Calculated properties

compound & symmetry & system & method & remark & result \\
\hline
orthorhombic ordered Cd0.8Hg0.2S0.6Se0.4 & Imm2, orthorhombic & (010)-oriented surface, 10.5 Å thick & HSE06 & - & electron affinity 4.33 eV \\
hexagonal PtAu & P6_3/mmc, hexagonal & (10-10)-oriented surface, 12.1 Å thick & r2SCAN & - & density of states within about 0.4 eV of the Fermi level 0.668 states/eV per atom \\
rhombohedral SrZn3 & R-3m, rhombohedral & (11-20)-oriented surface, 8.6 Å thick & LDA & doubtful: it includes the strain energy of another functional's geometry & surface energy 0.94 J/m² \\
rhombohedral CsOsF6 & R-3m, rhombohedral & - & AM05 & - & largest spin moment on one atom 2.164 μB \\